DFT results

## plasma-free ALD of Ru metal on Ru(0001) with [RuCl2(CO)3]2 and HCHO, doses: 10 Pa for 2 s then 100 Pa for 10 s, with 5 s purges
a mean-field microkinetic model on RPBE//rev-vdW-DF2 (worse than guessing on published processes) results
remark: this model missed its lab check; the model has no sink for the precursor's carbon, so any that stays limits growth; unlimited, CVD-like growth from an endless supply of gas, with solid C favoured
net Ru growth per cycle (400 °C): 2.7 atoms/nm²